Simulation summary

According to WC, Cs4Li4SeS3 [Cm] (remark: doubtful: it includes the strain energy of another functional's geometry) has an energy of mixing from CsLiSe and CsLiS in the Cmcm structure of 1.159 meV/atom. At the PBEsol level, a CsTl2NbTe4(100) slab [I-42m, No. 121] (film thickness 16.4 Å) shows a surface energy of 0.16 J/m². At the RS-DDH+SOC level, neutral V_S (site 4 of 5) in Sn4PtS10 [P-3m1, No. 164] (periodic cell with 45 atoms) shows a calculated widest gap near the Fermi level of 1.580 eV and a calculated gap between filled and empty levels of 1.580 eV. According to r2SCAN, Ti3MnPd4 [P4/mmm] has a density of states within about 0.4 eV of the Fermi level of 0.581 states/eV per atom.